Calculated properties

Ag2Hf3OF12 [R-3m]; DFT (r2SCAN); calculated band gap: 3.52 eV
SrOsF6 [P-1]; DFT (r2SCAN); calculated band gap: 0.85 eV
SnGeS2 [Pmn2_1]; hybrid DFT (HSE06); calculated band gap: 1.30 eV
Cu6InAl [Pmm2]; DFT (r2SCAN); calculated band gap: 0.00 eV
TbNi4Au [F-43m]; DFT (r2SCAN) (remark: 4f levels left out); calculated band gap: 0.00 eV
Ca3PbF2 [Cmcm]; DFT (r2SCAN); calculated band gap: 1.23 eV
La3Sc2Sn3 [P6_3/mcm]; DFT (r2SCAN); calculated band gap: 0.00 eV
MgIrZn2 [I4/mmm]; DFT (r2SCAN); calculated band gap: 0.00 eV
CsTlCo2Br8 [P-1]; hybrid DFT (HSE06); calculated band gap: 1.71 eV
La(CN2)Cl [P2_1/m]; hybrid DFT (HSE06); calculated band gap: 4.66 eV
CuTiS3 [Pnma]; hybrid DFT (HSE06); calculated band gap: 0.00 eV
C11H5F4NO [P-1]; hybrid DFT (HSE06); calculated band gap: 3.45 eV
C15H12N2O4 [P-1]; hybrid DFT (HSE06); calculated band gap: 2.79 eV
TlPbTmCl6 [P-31c]; hybrid DFT (HSE06) (remark: 4f levels left out); calculated band gap: 4.97 eV
Ba5Mg4Si4 [I4/m]; hybrid DFT (HSE06); calculated band gap: 0.00 eV
BaYF5 [P2_1/m]; DFT (r2SCAN); calculated band gap: 7.47 eV
SrEuZnTe3 [Cmcm]; r²SCAN+rVV10; calculated band gap: 0.08 eV
FrH2Cl [Pmmn]; hybrid DFT (HSE06); calculated band gap: 6.21 eV
Ag7NbS6 [P1]; DFT (r2SCAN); calculated band gap: 0.95 eV
RbCaRu2O8 [P-3m1]; hybrid DFT (HSE06); calculated band gap: 0.00 eV
Mg2Ni(SeO3)2Cl2 [C2/m]; hybrid DFT (HSE06); calculated band gap: 4.38 eV
defect chalcopyrite CdGa2Se4 [I-4]; GW (G₀W₀@r²SCAN); calculated band gap: 2.80 eV [measured: band gap = 2.43 eV (defect chalcopyrite, 298 K)]
Ba6RhP2Cl3 [C2/m]; r²SCAN+rVV10; calculated band gap: 1.78 eV
Fe2Si [Pnma]; hybrid DFT (HSE06); calculated band gap: 0.00 eV